Crystal; Symmetry; System; Theory; Remark; Result
BaAu3Ga; I4mm; -; r2SCAN; -; mean density of states in a window of roughly ±0.2 eV centred on E_F 0.423 states/eV per atom
hexagonal AsC2Hf4S; P-6m2; +1% uniaxial strain along [0001], other dimensions held; SCAN+rVV10; -; mean density of states in a window of roughly ±0.2 eV centred on E_F 0.316 states/eV per atom
hexagonal Al3CuNiPdZr3; P-6; -0.75% biaxial strain in the (11-20) plane; r2SCAN; -; "mean density of states in a window of roughly ±0.2 eV centred on E_F 0.531 states/eV per atom; elastic strain energy 1.287 meV atom⁻¹; direction-averaged in-plane stress σ_ip (positive for tension) -1.704 GPa"
hexagonal GaMnNb; P63/mmc; -; HSE06; -; "mean density of states in a window of roughly ±0.2 eV centred on E_F 0.408 states/eV per atom; maximum atom-resolved spin moment 3.726 Bohr magnetons"
CsCl-type InRh; -; +1% biaxial strain in the (110) plane; r2SCAN; -; "mean density of states in a window of roughly ±0.2 eV centred on E_F 0.559 states/eV per atom; mean magnitude of the group velocity on the Fermi surface 4.011 10⁵ m/s; elastic strain energy 1.753 meV atom⁻¹; direction-averaged in-plane stress σ_ip (positive for tension) 2.030 GPa"
tetragonal Cu2FePt; I-4m2; -; HSE06; -; "mean density of states in a window of roughly ±0.2 eV centred on E_F 0.203 states/eV per atom; spin polarization near E_F -4.39 %; maximum atom-resolved spin moment 3.469 Bohr magnetons"
rhombohedral C3HfNb3Si; R3m; -; HSE06; -; mean density of states in a window of roughly ±0.2 eV centred on E_F 0.360 states/eV per atom
cubic CdRhTe; F-43m; -; WC; -; "mean density of states in a window of roughly ±0.2 eV centred on E_F 0.564 states/eV per atom; mean magnitude of the group velocity on the Fermi surface 5.541 10⁵ m/s"
orthorhombic Fe2Ni3Pd3; Pmmm; -3% biaxial strain in the (001) plane, other dimensions held; HSE06; -; "mean density of states in a window of roughly ±0.2 eV centred on E_F 0.241 states/eV per atom; spin polarization near E_F -17.89 %; maximum atom-resolved spin moment 3.598 Bohr magnetons"
monoclinic NiTa3W2; Cm; on the lattice of W2Mo3Ni; HISS; -; mean density of states in a window of roughly ±0.2 eV centred on E_F 0.558 states/eV per atom
SbP; C2/m; -; PBEsol; -; "mean density of states in a window of roughly ±0.2 eV centred on E_F 0.230 states/eV per atom; mean magnitude of the group velocity on the Fermi surface 9.675 10⁵ m/s"
orthorhombic Ni3Pd3Pt2; Pmmm; -; PBEsol; -; "mean density of states in a window of roughly ±0.2 eV centred on E_F 1.576 states/eV per atom; spin polarization near E_F -50.52 %; Voigt–Reuss–Hill shear modulus 84.99 GPa; Hill-averaged Young's modulus 226.7 GPa; maximum atom-resolved spin moment 0.751 Bohr magnetons; Poisson's ratio (Voigt–Reuss–Hill average) 0.334"
τ-manganese aluminum; P4/mmm; -; PBEsol; -; "mean density of states in a window of roughly ±0.2 eV centred on E_F 0.541 states/eV per atom; mean magnitude of the group velocity on the Fermi surface 4.608 10⁵ m/s; spin polarization near E_F -38.46 %; Voigt–Reuss–Hill shear modulus 88.87 GPa; Hill-averaged Young's modulus 221.6 GPa; elastic constant C11 309.1 GPa"
AgCuPdSn; Pmmm; -; rVV10; -; "mean density of states in a window of roughly ±0.2 eV centred on E_F 0.399 states/eV per atom; mean magnitude of the group velocity on the Fermi surface 8.363 10⁵ m/s"
Hf2Ir2Co2InPb; P-4m2; -; MS0; -; "mean density of states in a window of roughly ±0.2 eV centred on E_F 0.250 states/eV per atom; spin polarization near E_F 94.05 %; maximum atom-resolved spin moment 1.584 Bohr magnetons"
MoTiSe2Te2; P3m1; at 1.5 GPa; rMS-RPBEl; -; mean density of states in a window of roughly ±0.2 eV centred on E_F 0.399 states/eV per atom
tetragonal Nb5Ni2; I4/mmm; at 16 GPa; PBEsol; -; mean density of states in a window of roughly ±0.2 eV centred on E_F 0.940 states/eV per atom
Ag2Sb2SeS5; Cm; at 3 GPa; r²SCAN+rVV10; doubtful: the average over energy may be far from the value at the Fermi level itself, and can even change the other way; mean density of states in a window of roughly ±0.2 eV centred on E_F 0.487 states/eV per atom
monoclinic S2Se2SnTi; C2/m; -; vdW-DF; -; mean density of states in a window of roughly ±0.2 eV centred on E_F 0.226 states/eV per atom
CoNi2Sn; P4/mmm; -; PBEsol; -; "mean density of states in a window of roughly ±0.2 eV centred on E_F 1.018 states/eV per atom; mean magnitude of the group velocity on the Fermi surface 1.715 10⁵ m/s; spin polarization near E_F -66.92 %; maximum atom-resolved spin moment 0.772 Bohr magnetons"
tetragonal CuSiY; P4/nmm; at 1.5 GPa; TPSS; -; mean density of states in a window of roughly ±0.2 eV centred on E_F 0.372 states/eV per atom
orthorhombic MoAs2 (molybdenum diarsenide); Cmc21; +2% biaxial strain in the (001) plane, other dimensions held; r2SCAN; -; "mean density of states in a window of roughly ±0.2 eV centred on E_F 0.190 states/eV per atom; elastic strain energy 14.53 meV atom⁻¹; direction-averaged in-plane stress σ_ip (positive for tension) 6.663 GPa"
hexagonal Al2MgP2; P63/mmc; on the lattice of MgIn2P2; PBEsol+D3(BJ); -; mean density of states in a window of roughly ±0.2 eV centred on E_F 0.045 states/eV per atom
monoclinic NiPt2Rh3; C2/m; -; r2SCAN; -; "mean density of states in a window of roughly ±0.2 eV centred on E_F 1.168 states/eV per atom; spin polarization near E_F -2.78 %; Voigt–Reuss–Hill shear modulus 119.2 GPa; Hill-averaged Young's modulus 308.1 GPa; maximum atom-resolved spin moment 1.081 Bohr magnetons; Poisson's ratio (Voigt–Reuss–Hill average) 0.293"